Q: What does DFT-r2SCAN give for a Ca2Pt6B(110) slab (space group Fm-3m) (top layer 2 Pt, then Ca2Pt2B)?
A: The surface energy is 1.73 J/m².

Task: estimate the r²SCAN+rVV10 result for the (010) surface of Ba3SnP3 (space group P21/c) (ending in Ba over P).
Answer: surface energy 0.73 J/m²

Q: What does DFT-r2SCAN give for a zinc-blende BeS(110) slab (top layer BeS, then BeS)?
A: The surface energy is 0.71 J/m².

Task: estimate the DFT-r2SCAN result for the (111) surface of La3Ga2Sn3 (space group Cmcm) (ending in GaSn over LaSn).
Answer: surface energy 0.89 J/m²

Task: estimate the r²SCAN+rVV10 result for a Ba2BiAlS5(010) slab (space group Cmc21) (top layer S, then Bi).
Answer: surface energy 0.64 J/m²

Task: estimate the DFT-r2SCAN result for a CaZn2In(101) slab (space group Pmma) (top layer half a layer of Zn, then Ca).
Answer: surface energy 0.94 J/m²

Task: estimate the DFT-r2SCAN result for a BiMgVO5(010) slab (space group P21/c) (top layer O, then O).
Answer: surface energy 0.73 J/m²

Q: What does DFT-r2SCAN give for a Co3Ni7(010) slab (space group C2/m) (top layer Co3Ni7, then Co3Ni7)?
A: The surface energy is 2.50 J/m².

Q: What does DFT-r2SCAN give for the (011) surface of GaP3O9 (space group P21/c) (ending in half a plane of Ga2O6 over P)?
A: The surface energy is 0.75 J/m².

Task: estimate the r²SCAN+rVV10 result for an UNBr(001) slab (space group P4/nmm) (top layer Br, then U).
Answer: surface energy 0.21 J/m²

Q: What does DFT-r2SCAN give for an orthorhombic perovskite CaHfS3(100) slab (top layer 2 S, then Ca)?
A: The surface energy is 0.73 J/m².

Q: What does DFT-r2SCAN give for a CaCu2S2(0001) slab (space group P-3m1) (top layer Cu, then S)?
A: The surface energy is 0.43 J/m².